DFT results

Sb on Te's site in Ag2TeO3 [P21/c] (in equilibrium with the phases into which the crystal would decompose) was studied in r2SCAN with HSE06 band edges, where its defect formation energy E^f for a mid-gap Fermi level equals 1.59 eV.
A fluorine-for-tellurium substitution in SrCa$_2$Te$_3$ [Immm] (lattice site 4j, frac. coords. 0.5 0 0.17, grown under conditions where the defect forms most readily) was studied in r2SCAN+rVV10 with HSE06 band edges (remark: further charges may be stable), where its formation energy at the VBM for charge state +1 equals -0.72 eV and its formation energy at the VBM for charge state 0 equals 1.57 eV.
An aluminum-for-tin substitution paired with a gallium-for-tin substitution in rutile SnO$_2$ was studied in PBE0, where its (−/2−) level relative to the valence band maximum equals 1.92 eV.
A dilute Ga solute in Sc3PtSi3 [Pnma] was studied in r2SCAN (remark: it replaces Si; with a chemical potential of -1.2 eV for the replaced atom), where its impurity solution energy relative to its pure element equals -0.86 eV.